First-principles data

| formula | symmetry | method | result |
|---|---|---|---|
| PbLa₂F₈ | No. 12 | r2SCAN meta-GGA | mean Bader effective charge QB of Pb 1.65 e; mean Bader effective charge QB of La 2.39 e; mean Bader effective charge QB of F -0.80 e |
| Nd₄Si₃S₁₂ | No. 161 | r2SCAN meta-GGA | mean Bader effective charge QB of Nd 2.01 e; mean Bader effective charge QB of Si 2.71 e; mean Bader effective charge QB of S -1.35 e |
| Y₅ScCu₆ | No. 71 | r2SCAN meta-GGA | mean Bader effective charge QB of Y 1.50 e; mean Bader effective charge QB of Sc 1.49 e; mean Bader effective charge QB of Cu -1.50 e |
| Sc₂CBi | No. 166 | r2SCAN meta-GGA | mean Bader effective charge QB of Sc 1.63 e; mean Bader effective charge QB of C -2.31 e; mean Bader effective charge QB of Bi -0.95 e |
| BaNb₂F₁₁ | No. 72 | r2SCAN meta-GGA | mean Bader effective charge QB of Ba 1.80 e; mean Bader effective charge QB of Nb 2.98 e; mean Bader effective charge QB of F -0.71 e |
| Ca₃Pd₉AuB₂ | No. 164 | r2SCAN meta-GGA | mean Bader effective charge QB of Ca 1.42 e; mean Bader effective charge QB of Pd -0.44 e; mean Bader effective charge QB of Au -0.72 e; mean Bader effective charge QB of B 0.21 e |
| Ca₂La₂PdPt₂ | No. 12 | r2SCAN meta-GGA | mean Bader effective charge QB of Ca 1.32 e; mean Bader effective charge QB of La 1.42 e; mean Bader effective charge QB of Pd -1.72 e; mean Bader effective charge QB of Pt -1.88 e |
| EuAl4S7 | Pmn21 | r2SCAN meta-GGA | mean Bader effective charge QB of Eu 1.58 e; mean Bader effective charge QB of Al 2.35 e; mean Bader effective charge QB of S -1.57 e |